Simulation summary

## W4Cr9 (space group R-3m, #166), -2.4% isotropic strain within the (0001) plane
HSE results
calculated band-gap energy: 0.0 eV